At the r2SCAN+rVV10 level, a surface O atom (bonded to O and 3 Mg; 1.0 Å below the adsorbate-free surface's top heavy atom) beside reacted XeF2 (split into Xe (with no bond to the surface) and 2 × F (on Mg)) on MgO(100) (clean surface) (0.71 nm⁻² coverage) (remark: other products may be lower) shows a bond length O-O of 1.49 Å, a shortest bond length O-Mg of 1.93 Å and a longest bond length O-Mg of 2.38 Å.
At the r2SCAN+rVV10 level, single Hf atom on S-deficient freestanding monolayer 1T-TiS2, with a closest pair of S atoms removed from the top and bottom surfaces (at its adsorption site) (remark: the spin state depends on the k-mesh) shows a Hirshfeld moment of Hf of 0.07 μB and a net spin moment of 3.12 μB.
According to r2SCAN ΔSCF, an O atom (of a hydroxyl; neighbours Ga at 1.88 Å (which has 4 O), In at 2.23 Å (6 O); H at 0.992 Å; 0.99 Å from the defect) at interstitial H (charge +1; as a hydroxyl; nearest metals Ga at 2.5 Å, Ga at 2.5 Å, In at 2.8 Å, In at 2.8 Å and Ga at 3.2 Å) in a-InGaZnO4 (remark: a learned potential made the glass; includes a lasting rearrangement of the glass; without the cell's charged background, about 0.2 eV higher per unit of positive charge) has a core-level O 1s binding-energy shift (relative to its element's mean in the defect-free film) of 0.71 eV.
At the r²SCAN level, an O atom (neighbours In at 2.08 Å (which has 5 O), In at 2.09 Å (5 O), In at 2.13 Å (5 O); 2.63 Å from the defect) at an O vacancy holding one H (charge +1; as H on metal; the missing O was bonded to 3 In and 1 Zn; nearest metals In at 2.1 Å, In at 2.2 Å, In at 2.5 Å, Zn at 2.7 Å and In at 3.6 Å) in amorphous In-Zn oxide (In:Zn = 2:1) (remark: such values missed their lab check; a learned potential made the glass; includes a lasting rearrangement of the glass) shows a quadrupole coupling C_Q of ¹⁷O of 4.56 MHz and a field-gradient asymmetry η of 0.38.